With HSE06 on r²SCAN geometries, we obtain for a Zn atom (bonded to 4 O; 3.49 Å from the defect) at an O vacancy holding two H (charge +2; as one H on metal and a hydroxyl; the missing O was bonded to 2 In, 1 Ga and 1 Zn; nearest metals Ga at 1.9 Å, In at 2.2 Å, In at 2.6 Å, Zn at 2.6 Å and Zn at 3.5 Å) in reduced-density amorphous InGaZnO₄ (ρ = 4.75 g cm⁻³) (remark: such values missed their lab check; a learned potential made the glass; the sign means little, as η is near 1) a quadrupole coupling C_Q of ⁶⁷Zn of -18.7 MHz.